Simulation summary

According to r2SCAN+D3(BJ), a neutral Se-on-Mo antisite (next to 6 S) in Mo3SnS5Se3 (space group P3m1) (36-atom cell) (remark: doubtful) has a total magnetic moment per cell of 0.184 Bohr magnetons and a highest spin moment of any atom of 0.078 Bohr magnetons.
According to GGA-PBEsol, neutral V(Sb) in Rb5AgSb2 (space group R-3m) (32-atom cell) (remark: doubtful: the moment doesn't fit the electron count, so bands are partly filled on this k-mesh) has a total magnetic moment per cell of 0.743 Bohr magnetons and a highest spin moment of any atom of 0.008 Bohr magnetons.
According to GGA-PBEsol, a neutral Ce-on-Ba antisite in BaCeN2 (space group P63/mmc) (32-atom cell) (remark: doubtful: the moment doesn't fit the electron count, so bands are partly filled on this k-mesh) has a total magnetic moment per cell of 0.672 Bohr magnetons and a highest spin moment of any atom of 0.233 Bohr magnetons.
According to DFT-LDA, a neutral H interstitial in MgCdZnSe3 (space group Imm2) (30-atom cell) has a total magnetic moment per cell of 1 Bohr magnetons and a highest spin moment of any atom of 0.146 Bohr magnetons.
According to GGA-PBEsol, Fe(Nb) in a sheet of niobium ditelluride (1 in 12) (remark: doubtful) has a total magnetic moment per cell of 0.001 Bohr magnetons and a highest spin moment of any atom of 0.000 Bohr magnetons.
At the BEEF-vdW level, P substituting for Se (site 2 of 2) in V2CrS4Se2 (space group P3m1) (1 in 8) (remark: doubtful: the moment doesn't fit the electron count, so bands are partly filled on this k-mesh) shows a total magnetic moment per cell of 8.003 Bohr magnetons and a highest spin moment of any atom of 1.128 Bohr magnetons.
At the r2SCAN meta-GGA level, La(Ba) (14-fold site) in Ba5P4 (space group Cmce) (1 in 20) shows a total magnetic moment per cell of 1 Bohr magnetons and a highest spin moment of any atom of 0.252 Bohr magnetons.
According to r2SCAN+D3(BJ)-ATM, neutral V(Cu) in KCuTe (space group P6_3/mmc) (24-atom cell) (remark: doubtful) has a total magnetic moment per cell of 0.001 Bohr magnetons and a highest spin moment of any atom of 0.000 Bohr magnetons.
According to r2SCAN+D3(BJ), a neutral Ga vacancy in Sc3GaN4 (space group C2/m) (32-atom cell) (remark: doubtful: the moment doesn't fit the electron count, so bands are partly filled on this k-mesh) has a total magnetic moment per cell of 1.427 Bohr magnetons and a highest spin moment of any atom of 0.205 Bohr magnetons.
At the r2SCAN+D3(BJ)-ATM level, Sb substituting for Se (site 4 of 6) in ZrSn4S4Se6 (space group P3m1) (1 in 18) (remark: doubtful: the moment doesn't fit the electron count, so bands are partly filled on this k-mesh) shows a total magnetic moment per cell of 0.750 Bohr magnetons and a highest spin moment of any atom of 0.175 Bohr magnetons.
According to HSE06 hybrid DFT, a neutral H interstitial in RbScS2O8 (space group P-3) (36-atom cell) has a total magnetic moment per cell of 1 Bohr magnetons.
According to DFT-LDA, S substituting for Cl in ZrCl2I2 (space group P2/c) (1 in 12) has a total magnetic moment per cell of 1 Bohr magnetons and a highest spin moment of any atom of 0.252 Bohr magnetons.
According to SCAN+rVV10, a neutral H interstitial in ZrVSi2O7 (space group C2) (33-atom cell) has a total magnetic moment per cell of 8 Bohr magnetons and a highest spin moment of any atom of 2.437 Bohr magnetons.
According to GGA-PBEsol, In substituting for Ca (site 3 of 3) in Ca3Gd4O9 (space group R3) (1 in 6) (remark: doubtful) has a total magnetic moment per cell of 56.12 Bohr magnetons and a highest spin moment of any atom of 6.845 Bohr magnetons.
According to r2SCAN meta-GGA, Nb(Mo) in wolframite-type nickel molybdate (space group P2/c) (1 in 4) has a total magnetic moment per cell of 7.003 Bohr magnetons and a highest spin moment of any atom of 1.579 Bohr magnetons.
At the r2SCAN meta-GGA level, neutral V(F) (site 1 of 2) in post-perovskite sodium zinc fluoride (space group Cmcm) (30-atom cell) (remark: doubtful) shows a total magnetic moment per cell of 1 Bohr magnetons.